aqueous [Pd(C3H4N2)2(H2O)2]²⁺, square planar, singlet, ligand bound by 2 ring N, protonated at ring N ×2; ligand, in any protonation state: pyrazole | B3LYP-D4/C-PCM with 12 explicit outer waters | average distance from palladium to the nitrogen donor in the ligand's ring 1.993 Å | average Pd–Ow bond distance 2.062 Å | number of hydrogen bonds donated to outer-sphere water molecules 6 | hydrogen-bond number NHB (donor: outer waters, acceptor: solute) 1